First-principles data

Within PBE+D3(BJ), a Bi atom occupying a Sn lattice site in trigonal HfSnPtSe6 (space group P3m1, trigonal) (1/4 substitution) (remark: doubtful) is found to have a total spin moment ms of the cell of 0.454 μB and a largest single-site spin moment (m_max) of 0.027 μB.

A Te atom occupying an I lattice site (5-fold site) in orthorhombic CsCu2I3 (space group Cmcm, orthorhombic) (1/12 substitution) was studied in RPBE+D3, where its total spin moment ms of the cell equals 1 μB and its largest single-site spin moment (m_max) equals 0.241 μB.

Within vdW-DF, a S atom occupying a Br lattice site in rhombohedral NiBrI (space group R3m, rhombohedral) (1/8 substitution) (remark: doubtful: the moment doesn't fit the electron count, so bands are partly filled on this k-mesh) is found to have a total spin moment ms of the cell of 0.783 μB and a largest single-site spin moment (m_max) of 1.280 μB.

Within DFT (PBE), a neutral Si monovacancy (site 2 of 2) in monoclinic MgZnSi2N4 (space group Pc, monoclinic) (32-site supercell) (remark: doubtful: the moment doesn't fit the electron count, so bands are partly filled on this k-mesh) is found to have a total spin moment ms of the cell of 2.791 μB and a largest single-site spin moment (m_max) of 0.489 μB.

Within DFT (PBE), a neutral Hg monovacancy (site 1 of 2) in orthorhombic Mg2Cd3Hg3Se8 (space group P222, orthorhombic) (32-site supercell) (remark: doubtful: the moment doesn't fit the electron count, so bands are partly filled on this k-mesh) is found to have a total spin moment ms of the cell of 0.863 μB and a largest single-site spin moment (m_max) of 0.105 μB.

A Sn atom occupying a Sb lattice site in rhombohedral K5CuSb2 (space group R-3m, rhombohedral) (ε_biaxial = +1.2%, strain plane (0001) in the ordered-cell basis, doping level 1/8) was studied in DFT-LDA, where its total spin moment ms of the cell equals 1 μB and its largest single-site spin moment (m_max) equals 0.494 μB.

Within DFT (PBEsol), a P atom occupying a Se lattice site in tetragonal cadmium indium selenide (space group P-42m, tetragonal) (1/16 substitution) is found to have a total spin moment ms of the cell of 0.998 μB and a largest single-site spin moment (m_max) of 0.293 μB.

Within DFT (PBE), a neutral As monovacancy (site 3 of 5) in monoclinic In4AlAs5 (space group Cm, monoclinic) (30-site supercell) (remark: doubtful) is found to have a total spin moment ms of the cell of 0.233 μB and a largest single-site spin moment (m_max) of 0.022 μB.

A neutral W monovacancy in 2H-tungsten diselenide (24-site supercell) was studied in rev-vdW-DF2 (remark: doubtful: the moment doesn't fit the electron count, so bands are partly filled on this k-mesh), where its total spin moment ms of the cell equals 0.747 μB and its largest single-site spin moment (m_max) equals 0.098 μB.

Within r2SCAN+D3(BJ), a neutral W vacancy (site 1 of 4) in W4S7Se (space group P3m1) (48-atom cell) (remark: doubtful: the moment doesn't fit the electron count, so bands are partly filled on this k-mesh) is found to have a total spin moment ms of the cell of 1.291 μB and a largest single-site spin moment (m_max) of 0.102 μB.

Within DFT-LDA, an Ag atom occupying a Mg lattice site (4-fold site) in orthorhombic Mg2PtO4 (space group Imma, orthorhombic) (1/8 substitution) (remark: doubtful) is found to have a total spin moment ms of the cell of 0.000 μB and a largest single-site spin moment (m_max) of 0.000 μB.

Within r2SCAN meta-GGA, a neutral Ba monovacancy in rock-salt barium sulfide (32-site supercell) is found to have a total spin moment ms of the cell of 1.987 μB and a largest single-site spin moment (m_max) of 0.174 μB.

A N atom occupying an O lattice site (next to 1 W) in tetragonal WMoO6 (space group P4/nmm, tetragonal) (1/24 substitution) was studied in WC, where its total spin moment ms of the cell equals 1.009 μB and its largest single-site spin moment (m_max) equals 0.227 μB.

Ca substituting for Mg in MgMnTe2 (space group P-4m2) (1 in 8) was studied in DFT (PBE), where its total spin moment ms of the cell equals 0.000 μB and its largest single-site spin moment (m_max) equals 4.159 μB.

Within r2SCAN meta-GGA, N substituting for O (site 2 of 3) in Al2O3 (space group R3m) (under -2% of biaxial strain in the (0001) plane, 8.33% N) is found to have a total spin moment ms of the cell of 1 μB and a largest single-site spin moment (m_max) of 0.267 μB.

Within revPBE, a neutral Cs vacancy in Cs2HfF6 (space group P-3) (27-atom cell) is found to have a total spin moment ms of the cell of 1 μB and a largest single-site spin moment (m_max) of 0.076 μB.

A neutral Ga vacancy (next to 1 Ga and 3 S) in a sheet of Ga2SeS (36-atom cell) was studied in DFT (PBEsol), where its total spin moment ms of the cell equals 1 μB and its largest single-site spin moment (m_max) equals 0.052 μB.

The neutral O self-interstitial in orthorhombic Te6O11Br2 (space group Cmcm, orthorhombic) (38-site supercell) was studied in r2SCAN+D3(BJ), where its total spin moment ms of the cell equals 2 μB and its largest single-site spin moment (m_max) equals 1.369 μB.

A neutral Zn monovacancy in rhombohedral zinc tin nitride (space group R3m, rhombohedral) (28-site supercell) was studied in r2SCAN meta-GGA, where its total spin moment ms of the cell equals 2.074 μB and its largest single-site spin moment (m_max) equals 0.399 μB.

A neutral As monovacancy in trigonal Ga2AlP2As (space group P3m1, trigonal) (24-site supercell) was studied in r2SCAN meta-GGA, where its total spin moment ms of the cell equals 0.999 μB and its largest single-site spin moment (m_max) equals 0.133 μB.

Within RPBE+D3, a neutral As monovacancy (next to 1 Al and 3 Ga) in trigonal Ga2AlAs3 (space group P3m1, trigonal) (24-site supercell) (remark: doubtful) is found to have a total spin moment ms of the cell of 0.330 μB and a largest single-site spin moment (m_max) of 0.041 μB.

A neutral Zr monovacancy (site 2 of 2) in tetragonal Zr2SiGeO8 (space group I-4, tetragonal) (24-site supercell) was studied in DFT (PBEsol), where its total spin moment ms of the cell equals 4 μB and its largest single-site spin moment (m_max) equals 0.595 μB.

A Sb atom occupying a Si lattice site (site 1 of 2) in rhombohedral MgZnSi2O6 (space group R3, rhombohedral) (1/8 substitution) was studied in r2SCAN meta-GGA, where its total spin moment ms of the cell equals 1 μB and its largest single-site spin moment (m_max) equals 0.147 μB.

Within PBE+D3(BJ), a Ga atom occupying a Cd lattice site in alpha-cadmium sulfate (1/4 substitution) (remark: doubtful) is found to have a total spin moment ms of the cell of 0.333 μB and a largest single-site spin moment (m_max) of 0.257 μB.

Ti substituting for Y in NaYF4 (space group R-3m) (1 in 4) was studied in DFT-LDA, where its total spin moment ms of the cell equals 1 μB and its largest single-site spin moment (m_max) equals 0.805 μB.

Within PBE+D3(BJ), a neutral Mg antisite on the I site in CdI2-type magnesium iodide (27-site supercell) (remark: doubtful) is found to have a total spin moment ms of the cell of 0.499 μB and a largest single-site spin moment (m_max) of 0.017 μB.

Within r2SCAN+rVV10, a neutral H interstitial in WMoS2Te2 (space group P-6m2) (24-atom cell) (remark: doubtful) is found to have a total spin moment ms of the cell of 0.438 μB and a largest single-site spin moment (m_max) of 0.071 μB.

Within PBE+D3(BJ), a neutral Li interstitial in Al2SbAs (space group P-4m2) (32-atom cell) (remark: doubtful) is found to have a total spin moment ms of the cell of 0.410 μB and a largest single-site spin moment (m_max) of 0.007 μB.

Within DFT-LDA, the neutral Ga self-interstitial in trigonal In2GaN3 (space group P3m1, trigonal) (36-site supercell) (remark: doubtful: the moment doesn't fit the electron count, so bands are partly filled on this k-mesh) is found to have a total spin moment ms of the cell of 0.671 μB and a largest single-site spin moment (m_max) of 0.153 μB.

A neutral In monovacancy (next to 4 P) in monoclinic In3Ga2P3As2 (space group Cm, monoclinic) (30-site supercell) was studied in LAK, where its total spin moment ms of the cell equals 1 μB and its largest single-site spin moment (m_max) equals 0.333 μB.

Within DFT-LDA, a neutral Cd vacancy in CdZn2O3 (space group P3m1) (24-atom cell) (remark: doubtful: the moment doesn't fit the electron count, so bands are partly filled on this k-mesh) is found to have a total spin moment ms of the cell of 1.333 μB and a largest single-site spin moment (m_max) of 0.325 μB.

Hg substituting for Al in rhombohedral BiAlO3 (space group R3c) (1 in 8) was studied in DFT (PBEsol), where its total spin moment ms of the cell equals 0.999 μB and its largest single-site spin moment (m_max) equals 0.163 μB.